Simulation summary

DFT (r2SCAN) predicts that Co2Cu3 (R-3m) (remark: doubtful: it includes the strain energy of another functional's geometry) has a formation enthalpy of 0.10 eV/atom.
DFT (PBEsol) gives K6MnO4 (P63mc) (spins ferromagnetic) a formation enthalpy of -1.21 eV/atom.
DFT (r2SCAN) gives hexagonal Nb2CrCo3 (P63/mmc, no. 194) a formation enthalpy of -0.01 eV/atom.
DFT (PBEsol) predicts that PtGeSeTe (R3m) has a formation enthalpy of -0.13 eV/atom.
MACE-MPA-0 (machine-learned potential) predicts that AgNbS3 (R-3) (R3 order with 38% unlike pairs) has a formation enthalpy of -0.53 eV/atom.
PBE+SOC predicts that orthorhombic Ag2CuIn (Pmm2, no. 25) (remark: doubtful: it includes the strain energy of another functional's geometry) has a formation enthalpy of 0.03 eV/atom.
MS2 predicts that orthorhombic PdNiGe2 (Pmn21, no. 31) (remark: doubtful: it includes the strain energy of another functional's geometry) has a formation enthalpy of -0.40 eV/atom.
PBE+U gives trigonal FeAl2F9 (P-3m1, no. 164) a formation enthalpy of -3.47 eV/atom.
DFT (r2SCAN) gives hexagonal SnMoS2Se2 (P-6m2, no. 187) (remark: doubtful: it includes the strain energy of another functional's geometry) a formation enthalpy of -0.42 eV/atom.
DFT (PBEsol) gives tetragonal ordered PbS0.5Se0.5 (P-4m2, no. 115) a formation enthalpy of -0.28 eV/atom.
PET-MAD-S 1.6 (machine-learned potential) predicts that tetragonal Li2BaSrBr6 (P4/mmm, no. 123) has a formation enthalpy of -2.16 eV/atom.
rSCAN predicts that CsRb3Cl2Br2 (I4/mmm) (remark: doubtful: it includes the strain energy of another functional's geometry) has a formation enthalpy of -2.11 eV/atom.